First-principles data

RPBE run on Al₃In₂ScN₆ (P3m1, #156) finished: orientationally averaged effective hole mass (harmonic average) = 0.536 m0
PBE run on NbBaSbO₆ (P312, #149) finished: orientationally averaged effective hole mass (harmonic average) = 2.023 m0, arithmetic mean of the Voigt and Reuss shear moduli = 34.33 GPa, isotropic Young's modulus in the Voigt–Reuss–Hill (VRH) scheme = 90.50 GPa, highest zone-center phonon frequency of the computed cell = 681.1 cm-1, Poisson's ratio from the Hill-averaged bulk and shear moduli = 0.318, longitudinal sound velocity vl (polycrystalline) = 5.025 km s⁻¹
GFN1-xTB (tight binding) run on Mo4TeSeS6, sheet finished: orientationally averaged effective hole mass (harmonic average) = 1.936 m0
LDA run on ordered In₀.₅Al₀.₅As₀.₅Sb₀.₂₅P₀.₂₅ (Pm, #6) finished: orientationally averaged effective hole mass (harmonic average) = 0.320 m0, ΔE_mix vs. Pmn21 InAlAsSb and Pmn21 InAlAsP = 16.54 meV/atom, arithmetic mean of the Voigt and Reuss shear moduli = 33.79 GPa, isotropic Young's modulus in the Voigt–Reuss–Hill (VRH) scheme = 86.33 GPa, highest zone-center phonon frequency of the computed cell = 395.8 cm-1, Poisson's ratio from the Hill-averaged bulk and shear moduli = 0.277
vdW-DF-C09 run on NaSc3HgSb2As2 (Cmm2) (remark: doubtful: the gap is so narrow that the bands may be inverted) finished: orientationally averaged effective hole mass (harmonic average) = 1.973 m0
PBEsol run on ordered Cs₂.₅K₀.₅TeH (I4/mmm, #139) finished: orientationally averaged effective hole mass (harmonic average) = 0.538 m0, arithmetic mean of the Voigt and Reuss shear moduli = 9.88 GPa, isotropic Young's modulus in the Voigt–Reuss–Hill (VRH) scheme = 23.85 GPa, highest zone-center phonon frequency of the computed cell = 785.8 cm-1, Poisson's ratio from the Hill-averaged bulk and shear moduli = 0.207, longitudinal sound velocity vl (polycrystalline) = 2.497 km s⁻¹
r2SCAN run on Ti₄PbCaBa₂O₁₂ (I4mm, #107) (remark: doubtful) finished: orientationally averaged effective hole mass (harmonic average) = 1.621 m0